Computed values

| compound | case | functional | remark | F 1s core ionization energy (relative to the vacuum level of the surface with no adsorbate, calibrated using one experimental peak) [eV] |
|---|---|---|---|---|
| amorphous HfO2 surface with F at an areal density of 6.7 atoms/nm² | surface F atom (bonded to Hf, and to Al of the adsorbate; 2.2 Å below the adsorbate-free surface's top heavy atom) beside intact adsorbed AlCl3, surface concentration Γ = 0.84 nm⁻² | r2SCAN ΔSCF on r2SCAN+rVV10 geometries | its lab check passed, but had no case like this; one small patch, and a learned potential made the glass; the surface is metastable, as it has a lower form | 692.47 |